Calculated properties

Ni<sub>2</sub>SbPS<sub>6</sub> [P31m, no. 157], isolated sheet, 1 monolayer by hybrid DFT (HSE06) -> calculated band gap 0.00 eV
GaSe, isolated sheet by DFT (PBE) -> ionization potential 5.38 eV
TaNiAl<sub>2</sub> [I-4m2, no. 119] by PET-OMat-S (machine-learned potential) -> elastic constant C44 39.61 GPa
A15 Nb<sub>3</sub>Ir, Nb<sub>Ir</sub><sup>0</sup> defect, niobium-rich, 32 atoms/cell by BLYP (remark: doubtful: it includes the strain energy of another functional's geometry) -> formation energy 0.50 eV